Computed values

m-HfO₂, N_O–Si_Hf pair, charge +3, at a 3-fold site of O, C1 symmetry
functional: PBEsol at r2SCAN's lattice
average N–O bond length over 2 bonds to the defect N: 1.428 Å
average Si–O bond length over 3 bonds to the defect Si: 1.752 Å